{"formula": "ordered CuBSe0.5S1.5", "sg": "C2", "xc": "DFT-r2SCAN", "constant-volume specific heat (Cv, 298 K) [kJ/(kg K)]": 0.493}